Calculated properties

With HSE06 ΔSCF on r2SCAN geometries, we obtain for the metal atom (of those within 4 Å) whose 1s level changes most at an O vacancy (charge +2) in non-crystalline Ga-Zn oxide of metal composition Ga:Zn = 5:1 (remark: not checked against measurements; a learned potential made the glass; without the cell's charged background, about 0.2 eV higher per unit of positive charge; some sites include a lasting rearrangement of the glass) a core-level Ga 2p binding-energy shift (relative to its element's mean in the defect-free film, mean over 7 sites where that is Ga) of 0.70 eV, a core-level Ga 2p binding-energy shift (relative to its element's mean in the defect-free film, lowest of 7 sites where that is Ga) of -0.20 eV and a core-level Ga 2p binding-energy shift (relative to its element's mean in the defect-free film, highest of 7 sites where that is Ga) of 1.29 eV.
With PBE0-D3(BJ)//ωB97X-D3(BJ), we obtain for the gas-phase ion-pair dissociation e⁻ + SeO₂Br → SeO₂⁺ + Br⁻ + e⁻ (remark: not checked against measurements) a thermochemical threshold energy at 0 K of 8.70 eV.
Calculations on a surface O atom (bonded to 2 Ga, and to In of the adsorbate; 0.4 Å below the adsorbate-free surface's top heavy atom) beside intact adsorbed InEt3 on bare amorphous InGaZnO₄ substrate (surface concentration Γ = 0.86 nm⁻²) with PBEsol ΔSCF on r2SCAN+rVV10 geometries (remark: its lab check passed, but had no case like this; one small patch, and a learned potential made the glass; at best metastable, as a reacted form is lower) yield a core-level O 1s binding energy (from the vacuum level of the adsorbate-free surface, calibrated to one measured line) of 536.54 eV and a core-level O 1s binding-energy shift (relative to the substrate's own line) of 0.46 eV.
With HSE06, we obtain for Ge on Al's site next to a vacancy of Al in α-Al2O3 (space group R-3c) (charge 0, spin 1, about C1 symmetry, nucleus: Ge with 6 O at 1.84 to 1.95 Å, part of the defect, 3.81 Å from the atom with the most spin) (remark: the ground state is unsure) a quadrupole coupling eQVzz/h of ⁷³Ge of -7.96 MHz, a field-gradient asymmetry η of 0.56 and a net spin on the atom (in its Voronoi cell) of 0.000 electrons.
With transition-state theory on rev-vdW-DF2//r2SCAN+rVV10, we obtain for the reaction O-H* + Hf(MeCp)2Me2 → O-Hf(MeCp)Me2* + MeCpH (Hf(MeCp)2Me2 = dimethylbis(methylcyclopentadienyl)hafnium) at a full inhibitor layer of (dimethylamino)trimethylsilane (bound by SiMe3(NMe2) + H* → SiC3H9* + C2H7N; 2.5 per nm²), less one molecule per cell, on a-HfO₂ with an OH site density of 6.7 sites/nm² (supercell area 1.19 nm², p_gas = 10 Pa) (remark: not checked against measurements; one patch of a glass that a learned potential made; with estimated vibrations) a log10 of the rate constant of the reaction from the adsorbed state in s⁻¹ (250 °C) of -13.5.
Calculations on a polar orthorhombic HfO₂(111) thin film (space group Pca2_1) with vanadium-terminated VN(111) top and bottom electrodes shorted together (single-domain slab with 6 cation planes, rock-salt-structured VN strained to match it, abrupt contacts, P = 0 for cubic fluorite) with HSE06 band edges on the r2SCAN+rVV10 line-up (remark: this method missed its lab check; the electrode is strained by up to 7.3%; an electrode reconstructed) yield an electron barrier (interface that the polarization points away from) of 1.78 eV, an electron barrier (interface that the polarization points toward) of 1.94 eV, a hole barrier (interface that the polarization points away from) of 4.35 eV and a hole barrier (interface that the polarization points toward) of 4.18 eV.
Calculations on wurtzite GaN with Ca on 16.7% of the cation sites and Zr on 16.7% of the cation sites (stress-free, one quasi-random Ga32Ca8Zr8N48 cell, single domain) with HSE06 (remark: not checked against measurements) yield an elastic constant C11 of 247 GPa, an elastic constant C12 of 122 GPa, an elastic constant C13 of 108 GPa, an elastic constant C33 of 218 GPa and an elastic constant C44 of 68 GPa.
Calculations on CCHCCHCHCC on Ru(0001) with rev-vdW-DF2 (remark: this method missed its lab check) yield a formation energy (against CH4(g) and H2(g)) of 7.06 eV.
Calculations on polar orthorhombic Hf₀.₅Zr₀.₅O₂ doped with 6.25% Y (cation-site basis) with both compensating (1.56%) and uncompensated (1.56%) vacancies on the O sites (zero stress, single Hf₁₅Zr₁₅Y₂O₆₂ SQS, lowest-energy unconstrained switching path found, 32 f.u. reversed) with r2SCAN+rVV10 (remark: not checked against measurements; its saddle is one of uniform reversal; a path that begins at a vacancy wasn't tried) yield a switching barrier of 32.5 meV per formula unit.
Calculations on As substituting for O (AsO) in zinc oxide ZnO (charge 0, spin 1/2, about Cs symmetry, nucleus: O with 4 Zn at 1.96 to 1.98 Å, 3.32 Å from the atom with the most spin, mean of 2 alike) with PBEsol on HSE06 geometries yield an isotropic ¹⁷O hyperfine coupling a of -10.3 MHz, an axial ¹⁷O hyperfine coupling b (A∥ = a + 2b) of -5.14 MHz, a quadrupole coupling eQVzz/h of ¹⁷O of -0.91 MHz and a net spin on the atom (in its Voronoi cell) of 0.033 electrons.
Calculations on an F atom (in C4F4; bonded to C; F-C 1.35 Å; one of 2 alike) of reacted hexafluorobutadiene (split into C4F4 (on O and Zr) and 2 × F (on Zr)) on bare monoclinic ZrO2(-111) (coverage 0.75 per nm²) with PBEsol ΔSCF on r2SCAN+rVV10 geometries (remark: its lab check passed, but had no case like this; other products may be lower) yield a core-level F 1s binding energy (from the vacuum level of the adsorbate-free surface, calibrated to one measured line) of 692.08 eV.
With PBEsol on r2SCAN+rVV10 geometries, we obtain for rutile-structured TiO₂ with 1 calcium substituted for titanium and 1 missing oxygen atom per 16 formula units (lowest arrangement found, stress-free, space group Fmm2, the ideal rutile cell's axes a ≤ b) (remark: not checked against measurements; the rutile cell can't hold a distortion that may lower it) a mean Born effective charge of Ti along a of 5.69 e, a mean Born effective charge of Ti along b of 5.69 e, a mean Born effective charge of Ti along c of 6.99 e, a mean Born effective charge of Ca along a of 2.53 e, a mean Born effective charge of Ca along b of 2.53 e and a mean Born effective charge of Ca along c of 2.96 e.
With r²SCAN, we obtain for a Zn atom (neighbours O at 1.96, 1.97, 2.00 and 2.04 Å; nearest metal Zn at 2.71 Å; 4.6 Å from the defect) at an O vacancy (charge +1; the missing O was bonded to 2 In and 1 Ga; nearest metals In at 1.9 Å, Ga at 2.2 Å, In at 2.2 Å, Zn at 3.8 Å and In at 3.9 Å) in amorphous In-Ga-Zn-O (In:Ga:Zn = 2:1:1) (remark: a learned potential made the glass; this form is never the stable one in HSE06) a net s spin on the atom (in its PAW sphere) of 0.001 electrons, a net p spin on the atom (in its PAW sphere) of 0.002 electrons and a net d spin on the atom (in its PAW sphere) of 0.002 electrons.
Calculations on H₂S on unpassivated RuO₂(110) (coverage 0.85 per nm², reacted: split into SH (on Ru) and H (on O), 1 S-H bond opened) with RPBE (remark: the same calculation in r2SCAN+rVV10 missed its lab check; the slab's magnetism is unchecked; other products may be lower) yield a reactive adsorption energy from the gas (negative if exothermic) of -1.24 eV.
With harmonic transition-state theory on RPBE//rev-vdW-DF2, we obtain for MoOCl₄* + B* → MoOCl₃* + BCl* over Mo(110) at an B precoverage of 23.2 per nm² (1.12 nm² surface supercell) (remark: the barrier may be too high, as the path starts above the reactants' lowest state; DFT didn't follow the whole path) a log10 of the backward rate constant in s⁻¹ (300 °C, per site at unit coverages) of -11.9.
Calculations on O_i defect in amorphous In-Ga-Zn oxide, cation ratio In:Ga:Zn = 4:1:1 (site forming a peroxide in charge state 0, one O bonded to Zn (2.04 Å) and two In (2.20 and 2.46 Å), the other to two In (2.10 and 2.35 Å)) with r²SCAN (remark: a learned potential made the glass; not checked against measurements, and a related check on crystals missed; the RPA puts such levels lower in energy; one site in one model) yield a transition level below conduction band (0/-2) of 0.59 eV.